Simulation summary

(CH3)2NNH2* → CH3N(CH2)NH2* + H* on Ru(0001) precovered with 9.8 NH/nm², slab area 1.02 × 10⁻¹⁴ cm² per cell / r2SCAN+rVV10//rev-vdW-DF2 (remark: the same calculation in rev-vdW-DF2 missed its lab check on clean surfaces' barriers; the layer rearranges into a higher form than its reference, and a lower one may exist; it binds differently on the clean surface) / ETS(covered) − ETS(clean), both relative to the gas phase: 1.62 eV